PdAg₂F₅ (110) (space group #15), slab thickness = 9.6 Å by PBEsol → mean distance to the nearest neighbour 2.056 Å, distance between the film's outermost nuclei 8.491 Å, shortest distance between two atoms 1.938 Å
Ti₂VSi₂Ge (space group #65) by vdW-DF-cx → density of states within about 0.2 eV of the Fermi level 0.623 states/eV per atom
CoPd₃ (11-20) (space group #166), slab thickness = 6.7 Å by GAM → density of states within about 0.2 eV of the Fermi level 1.189 states/eV per atom, spin polarisation near the Fermi level -68.36 %, largest spin moment on one atom 2.189 μB
LuPtAl (010) (space group #62), slab thickness = 8.7 Å by r2SCAN → density of states within about 0.2 eV of the Fermi level 0.518 states/eV per atom
VW₂Si₆ (001) (space group #21), slab thickness = 12.9 Å by HISS (remark: doubtful: it includes the strain energy of another functional's geometry) → surface energy 2.48 J/m²
La₂GeI₂ (space group #164), two-dimensional structure, layer count 3 by HISS → ionization energy 5.34 eV
Sb₄In₂SeS₇Cl₂ (space group #1) by PBEsol → electron effective mass 0.23 electron masses
FeCoNi₃ (space group #8) by RPA@PBEsol (remark: doubtful: it includes the strain energy of another functional's geometry) → formation energy -0.06 eV per atom
Ti₅Co₃Al₂ (space group #123) by PET-OMat-S (machine-learned potential) → shear modulus (Hill average) 51.34 GPa, Young's modulus (Hill average) 136.3 GPa, elastic constant C11 188.9 GPa, elastic constant C12 92.17 GPa, elastic constant C13 112.7 GPa, elastic constant C33 168.9 GPa
CaMgGa2 (space group P4/mmm), Ag substituting for Mg, 1 in 8 by HSE06 → density of states within about 0.4 eV of the Fermi level 0.279 states/eV per atom
Li₂NbF₆ (10-10) (space group #162), slab thickness = 12.8 Å by PBEsol → density of states within about 0.2 eV of the Fermi level 1.554 states/eV per atom
Hf2Nb3C2N3 (space group C2/m) by r²SCAN-L (remark: doubtful: it includes the strain energy of another functional's geometry) → formation energy -1.22 eV per atom